Computed values

B3LYP-D4/C-PCM predicts that the third transition state in the aqueous cleavage of the In-O bond of In(OH)2(H2O)-OIn(OH)2(H2O) (a cluster model of In2O3) by NH2OH (by its O) (3 further explicit waters, etchant at 1 mol/L, a path on which the metal first binds the new group; at this point: In-O breaks) has a In-O distance (bond to the leaving group) of 3.136 Å and a magnitude of the imaginary frequency of 76 cm-1.
B3LYP-D4/C-PCM predicts that the third transition state in the aqueous cleavage of the In-O bond of In(OH)2(H2O)-OZn(OH)(H2O)2 (a cluster model of an oxide of In, Ga, Zn or Sn, such as IGZO or ITO) by H3PO4 (3 further explicit waters, etchant at 1 mol/L, a path on which the metal first binds the new group; at this point: In-O breaks) has a In-O distance (bond to the leaving group) of 3.286 Å and a magnitude of the imaginary frequency of 42 cm-1.
B3LYP-D4/C-PCM gives the first transition state in the aqueous cleavage of the In-O bond of In(OH)2(H2O)-OSn(OH)3 (a cluster model of an oxide of In, Ga, Zn or Sn, such as IGZO or ITO) by HF2⁻ (3 further explicit waters, etchant at 1 mol/L, a path on which the metal first binds the new group; at this point: In-F forms) a In-O distance (bond to the leaving group) of 2.195 Å, a magnitude of the imaginary frequency of 101 cm-1, a In-F distance (forming bond) of 2.830 Å and an angle between the forming bond and the bond to the leaving group of 126 degrees.
B3LYP-D4/C-PCM gives the first intermediate in the cleavage of the In–O bond of the In2O3 cluster model In(OH)2(H2O)-OIn(OH)2(H2O) by HF2⁻ in water (3 further explicit waters, etchant at 1 mol/L, a path on which the metal first binds the new group; at this point: with the bond whole and a new group other than water on the metal) a In-O distance (bond to the leaving group) of 2.156 Å, a In-F distance (new bond) of 2.130 Å and an angle between the new bond and the bond to the leaving group of 90 degrees.
B3LYP-D4/C-PCM predicts that the intermediate state in In-O bond cleavage by NH3(aq) in In2O3 modeled as the cluster In(OH)2(H2O)-OIn(OH)2(H2O) (3 further explicit waters, etchant at 1 mol/L, a path on which the metal first binds the new group; at this point: with the bond whole and a new group other than water on the metal) has a In-O distance (bond to the leaving group) of 2.190 Å, a In-N distance (new bond) of 2.283 Å and an angle between the new bond and the bond to the leaving group of 88 degrees.
B3LYP-D4/C-PCM predicts that the transition state in the aqueous cleavage of the In-O bond of In(OH)F(H2O)-OIn(OH)2(H2O) (a cluster model of In2O3) by OH⁻ (3 further explicit waters, etchant at 1 mol/L, hydrolysis; at this point: In-O breaks) has a In-O distance (bond to the leaving group) of 2.982 Å and a magnitude of the imaginary frequency of 100 cm-1.
B3LYP-D4/C-PCM predicts that the second intermediate in the aqueous cleavage of the In-O bond of In(OH)2(H2O)-OSi(OH)3 (a cluster model of a silicate of In) by HF (3 further explicit waters, etchant at 1 mol/L, a path on which the metal first binds the new group; at this point: with the bond whole and a new group other than water on the metal) has a In-O distance (bond to the leaving group) of 2.379 Å, a In-F distance (new bond) of 2.082 Å and an angle between the new bond and the bond to the leaving group of 179 degrees.
B3LYP-D4/C-PCM gives the second transition state in the aqueous cleavage of the In-O bond of [In(OH)3-OSi(OH)3]⁻ (a cluster model of a silicate of In) by HF2⁻ (3 further explicit waters, etchant at 1 mol/L, a path on which the metal first binds the new group; at this point: In-F forms) (remark: continuum solvation is poor at so high a charge) a In-O distance (bond to the leaving group) of 2.115 Å, a magnitude of the imaginary frequency of 72 cm-1, a In-F distance (forming bond) of 2.954 Å and an angle between the forming bond and the bond to the leaving group of 75 degrees.
B3LYP-D4/C-PCM predicts that the second intermediate in the aqueous cleavage of the In-O bond of In(OH)2(H2O)-OSn(OH)3 (a cluster model of an oxide of In, Ga, Zn or Sn, such as IGZO or ITO) by H2O2 (keeping its O-O bond) (3 further explicit waters, etchant at 1 mol/L, a path on which the metal first binds the new group; at this point: with the bond whole and a new group other than water on the metal) has a In-O distance (bond to the leaving group) of 2.185 Å.
B3LYP-D4/C-PCM predicts that the second transition state in the aqueous cleavage of the In-O bond of In(OH)2(H2O)-OSn(OH)3 (a cluster model of an oxide of In, Ga, Zn or Sn, such as IGZO or ITO) by H3PO4 (3 further explicit waters, etchant at 1 mol/L, a path on which the metal first binds the new group; at this point: In-O breaks) has a In-O distance (bond to the leaving group) of 2.919 Å and a magnitude of the imaginary frequency of 101 cm-1.
B3LYP-D4/C-PCM predicts that the first transition state in the aqueous cleavage of the In-O bond of In(OH)2(H2O)-OZn(OH)(H2O)2 (a cluster model of an oxide of In, Ga, Zn or Sn, such as IGZO or ITO) by HF with H3O⁺ (3 further explicit waters, etchant at 1 mol/L, its parts already together, a path on which the metal first binds the new group; at this point: In-F forms) has a In-O distance (bond to the leaving group) of 2.176 Å, a magnitude of the imaginary frequency of 93 cm-1, a In-F distance (forming bond) of 2.786 Å and an angle between the forming bond and the bond to the leaving group of 82 degrees.
ωB97X-D3(BJ) gives gaseous In(OiPr)⁻ (doublet, anion of: isopropoxoindium) a In-O distance of 2.110 Å.